Within r2SCAN, Lu3TeSe2H3 (R32) is found to have a V/N of 17 Å³/atom.
Sc3HfCu2 (P4/mmm) was studied in HSE06 (remark: doubtful: it includes the strain energy of another functional's geometry), where its enthalpy of formation equals -0.2 eV per atom.
Within HSE06, the ordered Mg0.5Hg0.5Se(010) surface (Cm) (8.6 Å film) is found to have a specific surface energy of 0.3 J m-2.
Zn substituting for Ga in TlGaF6 (R-3) (1 in 4) was studied in MACE-MPA-0+D3(BJ) (machine-learned potential), where its substitutional energy equals 3.4 eV.
Mg3BN3 (P4/mmm) was studied in HSE06, where its unit cell dimension a equals 3.076 Å, its c lattice constant equals 7.859 Å, its density ρ equals 2.808 g/cc, its mean NN distance equals 1.747 Å and its smallest interatomic separation equals 1.338 Å. Experimentally, Mg3BN3 (tetragonal, high-pressure phase) has a density of 2.75 g/cm³.
La6GeTe5 (C2/m) was studied in HSE06 (remark: doubtful: it includes the strain energy of another functional's geometry), where its enthalpy of formation equals -1.7 eV per atom.
Within PBEsol, In9GaSnPb (Pmm2) is found to have an alloy formation enthalpy from the Pmmm parent compounds In9GaSn2 and In9GaPb2 of -0.447 meV atom⁻¹.
the CaRh2GaSi(100) surface (P4/nmm) (8.2 Å film) was studied in HSE06 (remark: doubtful: it includes the strain energy of another functional's geometry), where its specific surface energy equals 1.4 J m-2.
N substituting for O (4-fold site) in CaBi2SnO6 (R3) (1 in 18) was studied in HSE06 (remark: doubtful: the cells may differ in a second way, such as a distortion that only some of them made, so their differences needn't come from the stated change), where its calculated width of the largest electronic gap close to EF equals 2.136 eV and its calculated E_gap (HOMO-LUMO) equals 2.136 eV.
the Sc3Pt2(10-10) surface (P-3m1) (7.9 Å film) was studied in r2SCAN, where its specific surface energy equals 1.8 J m-2.
Within PBEsol, Y4N2STeSe (Cm) is found to have an enthalpy of formation of -1.9 eV per atom.
Within PBEsol, MoRhP (Pnma) is found to have a DOS near EF (about ±0.4 eV) of 0.489 states/eV per atom.
Mo5WGe6Si6 (Amm2) was studied in PBEsol, where its enthalpy of formation equals -0.4 eV per atom.
Within r2SCAN, neutral Cu on the Al site (Cu_Al) (site 2 of 3) in IrNiCu2Al4 (Cmm2) (32-atom cell, from the pure elements) is found to have a defect formation energy of 0.3 eV.
the half-Heusler NbCoGe(110) surface (14.0 Å film) was studied in r2SCAN+rVV10, where its VBM depth below vacuum equals 4.4 eV.
Neutral Au on the In site (Au_In) in PdAu3Cu2In3 (P-62m) (27-atom cell) was studied in r2SCAN, where its DOS near EF (about ±0.4 eV) equals 0.322 states/eV per atom.
the Cs2TlAs(010) surface (Amm2) (8.4 Å film) was studied in HSE06, where its conduction band minimum below the vacuum level equals 2.2 eV.
Within r2SCAN, Pb substituting for Mo (8-fold site) in Mo5Ge3C (P63/mcm) (1 in 20) is found to have a substitutional energy of 3.9 eV.
Within HSE12s, neutral Zr on the Sc site (Zr_Sc) (3-fold site) in Sc8ZrN6 (R-3) (30-atom cell) is found to have a DOS near EF (about ±0.4 eV) of 0.316 states/eV per atom.
Zr2PbO2 (I4/mmm) was studied in PBEsol, where its c33 equals 205.8 GPa, its c44 equals 62.91 GPa and its νH equals 0.348.
Zn substituting for Se in beta-InSe (P63/mmc) (1 in 16) was studied in r2SCAN+D3(BJ), where its unit cell dimension a equals 4.032 Å, its c lattice constant equals 16.80 Å, its average nearest-neighbor distance at the 3-coordinate dopant site equals 2.657 Å and its relative change in volume per atom equals -0.827 %.
HfTaN (P4/nmm) was studied in r2SCAN, where its DOS near EF (about ±0.2 eV) equals 0.438 states/eV per atom.
Ir substituting for Cu in CuPN2 (I-42d) (1 in 10) was studied in PET-OMat-S (machine-learned potential), where its substitutional energy equals 3.5 eV.
Within v2-sregTM, the SnTe3(100) surface (P4/nmm) (11.0 Å film) (remark: doubtful) is found to have a DOS near EF (about ±0.2 eV) of 0.330 states/eV per atom.